Q: What does r²SCAN give for Mn2CrGe (F-43m, #216)?
A: The average Bader volume of Mn is 13.2 Å^3, the average Bader volume of Cr is 12.7 Å^3 and the average Bader volume of Ge is 19.4 Å^3.

Task: estimate the r²SCAN result for Mg8Rh2In (C2/m, #12).
Answer: average Bader volume of Mg 8.7 Å^3, average Bader volume of Rh 52.2 Å^3 and average Bader volume of In 53.4 Å^3

Q: What does r2SCAN+rVV10 give for La2IrTe (R-3m, #166)?
A: The average Bader volume of La is 22.7 Å^3, the average Bader volume of Ir is 33.0 Å^3 and the average Bader volume of Te is 41.1 Å^3.

Q: What does r²SCAN give for Fe3CoPt6 (P21/m)?
A: The average Bader volume of Fe is 9.8 Å^3, the average Bader volume of Co is 10.2 Å^3 and the average Bader volume of Pt is 17.0 Å^3.

Task: estimate the r²SCAN result for Li2CaTa2O7 (I4/mmm, #139).
Answer: average Bader volume of Li 3.2 Å^3, average Bader volume of Ca 12.2 Å^3, average Bader volume of Ta 8.8 Å^3 and average Bader volume of O 14.8 Å^3

Q: What does r2SCAN+U give for Ba3TiTa2O9 (P-1, #2)?
A: The average Bader volume of Ba is 21.4 Å^3, the average Bader volume of Ti is 9.1 Å^3, the average Bader volume of Ta is 9.2 Å^3 and the average Bader volume of O is 12.8 Å^3.

Q: What does r²SCAN give for Ba2Sr3Al5Ge (P-6m2, #187)?
A: The average Bader volume of Ba is 31.5 Å^3, the average Bader volume of Sr is 21.6 Å^3, the average Bader volume of Al is 28.0 Å^3 and the average Bader volume of Ge is 54.0 Å^3.

Task: estimate the r2SCAN+rVV10 result for K2NaBiSb2 (Ibam, #72).
Answer: average Bader volume of K 25.7 Å^3, average Bader volume of Na 10.9 Å^3, average Bader volume of Bi 34.6 Å^3 and average Bader volume of Sb 61.5 Å^3

Q: What does r²SCAN give for Y12Ga9Ge11 (Amm2, #38)?
A: The average Bader volume of Y is 16.3 Å^3, the average Bader volume of Ga is 21.8 Å^3 and the average Bader volume of Ge is 25.0 Å^3.

Q: What does r²SCAN give for Ta5NbC6 (C2/m, #12)?
A: The average Bader volume of Ta is 10.7 Å^3, the average Bader volume of Nb is 10.9 Å^3 and the average Bader volume of C is 11.6 Å^3.

Q: What does r²SCAN give for MgGaSi (Pnma, #62)?
A: The average Bader volume of Mg is 6.7 Å^3, the average Bader volume of Ga is 19.8 Å^3 and the average Bader volume of Si is 27.2 Å^3.

Task: estimate the r²SCAN result for KInGe (P4/nmm, #129).
Answer: average Bader volume of K 24.1 Å^3, average Bader volume of In 24.9 Å^3 and average Bader volume of Ge 38.6 Å^3

Q: What does r²SCAN give for Mg2Au2Ga3 (C2/m, #12)?
A: The average Bader volume of Mg is 6.8 Å^3, the average Bader volume of Au is 29.4 Å^3 and the average Bader volume of Ga is 18.5 Å^3.

Q: What does r²SCAN give for Ag3CrS4 (Pmn2_1, #31)?
A: The average Bader volume of Ag is 21.1 Å^3, the average Bader volume of Cr is 10.5 Å^3 and the average Bader volume of S is 25.0 Å^3.

Q: What does r2SCAN+rVV10 give for LaInTe2 (R3m, #160)?
A: The average Bader volume of La is 23.7 Å^3, the average Bader volume of In is 32.8 Å^3 and the average Bader volume of Te is 46.1 Å^3.

Q: What does r²SCAN give for HfNi15Sn4 (P4/mmm, #123)?
A: The average Bader volume of Hf is 11.9 Å^3, the average Bader volume of Ni is 12.0 Å^3 and the average Bader volume of Sn is 14.8 Å^3.

Q: What does r²SCAN give for Tb5NiPb3 (P6_3/mcm, #193)?
A: The average Bader volume of Tb is 20.0 Å^3, the average Bader volume of Ni is 23.2 Å^3 and the average Bader volume of Pb is 40.3 Å^3.

Task: estimate the r²SCAN result for Mg2AgIn8 (P4/mmm, #123).
Answer: average Bader volume of Mg 8.6 Å^3, average Bader volume of Ag 22.3 Å^3 and average Bader volume of In 28.6 Å^3

Q: What does r2SCAN+rVV10 give for Sr6SbAs2I3 (C2/m, #12)?
A: The average Bader volume of Sr is 21.4 Å^3, the average Bader volume of Sb is 55.8 Å^3, the average Bader volume of As is 47.4 Å^3 and the average Bader volume of I is 54.0 Å^3.

Q: What does r²SCAN give for BaZn2Al4 (Cmmm)?
A: The average Bader volume of Ba is 25.9 Å^3, the average Bader volume of Zn is 22.6 Å^3 and the average Bader volume of Al is 17.9 Å^3.

Task: estimate the r²SCAN result for Ta4MoS8 (P6_3/mmc, #194).
Answer: average Bader volume of Ta 13.2 Å^3, average Bader volume of Mo 14.0 Å^3 and average Bader volume of S 21.3 Å^3

Q: What does r2SCAN+rVV10 give for La4Bi2S9 (Pnma, #62)?
A: The average Bader volume of La is 20.8 Å^3, the average Bader volume of Bi is 21.6 Å^3 and the average Bader volume of S is 27.0 Å^3.

Task: estimate the r2SCAN+U result for AgCoPtO4 (Imma).
Answer: average Bader volume of Ag 18.0 Å^3, average Bader volume of Co 7.5 Å^3, average Bader volume of Pt 13.5 Å^3 and average Bader volume of O 10.2 Å^3

Task: estimate the r2SCAN+rVV10 result for C11H16Ag4I4N4 (P2/c).
Answer: average Bader volume of Ag 21.7 Å^3, average Bader volume of C 9.3 Å^3, average Bader volume of N 12.5 Å^3, average Bader volume of H 6.6 Å^3 and average Bader volume of I 44.3 Å^3

Q: What does r2SCAN+rVV10 give for Li2Tl2GeTe4 (Fmm2, #42)?
A: The average Bader volume of Li is 3.9 Å^3, the average Bader volume of Tl is 30.1 Å^3, the average Bader volume of Ge is 19.5 Å^3 and the average Bader volume of Te is 43.4 Å^3.

Task: estimate the r²SCAN result for hexagonal dysprosium(III) hydride.
Answer: average Bader volume of Dy 14.7 Å^3 and average Bader volume of H 7.7 Å^3

Q: What does r2SCAN+U give for Ba2Co(OH)6 (P2_1/c, #14)?
A: The average Bader volume of Ba is 22.9 Å^3, the average Bader volume of Co is 9.7 Å^3, the average Bader volume of O is 15.0 Å^3 and the average Bader volume of H is 2.4 Å^3.

Q: What does r²SCAN give for YScHf2N4 (Imma, #74)?
A: The average Bader volume of Y is 12.3 Å^3, the average Bader volume of Sc is 9.4 Å^3, the average Bader volume of Hf is 11.1 Å^3 and the average Bader volume of N is 13.5 Å^3.

Task: estimate the r²SCAN result for TaRuAu (I4mm, #107).
Answer: average Bader volume of Ta 12.8 Å^3, average Bader volume of Ru 16.9 Å^3 and average Bader volume of Au 19.2 Å^3

Task: estimate the r2SCAN+rVV10 result for Na4Ge2Te5 (P-1, #2).
Answer: average Bader volume of Na 10.5 Å^3, average Bader volume of Ge 20.2 Å^3 and average Bader volume of Te 50.6 Å^3

Q: What does r2SCAN+rVV10 give for SrLa4Se5 (I4/mmm, #139)?
A: The average Bader volume of Sr is 18.7 Å^3, the average Bader volume of La is 23.7 Å^3 and the average Bader volume of Se is 34.1 Å^3.

Q: What does r²SCAN give for Zr2TiNi3PdAs4 (Pm, #6)?
A: The average Bader volume of Zr is 13.6 Å^3, the average Bader volume of Ti is 10.6 Å^3, the average Bader volume of Ni is 13.1 Å^3, the average Bader volume of Pd is 18.2 Å^3 and the average Bader volume of As is 20.7 Å^3.